Computed values

compound; symmetry; system; theory; work function [eV]
CeRu₄P₁₂; No. 204; (1 0 0) slab, top layer 4 P, then 4 Ru; r2SCAN; 4.91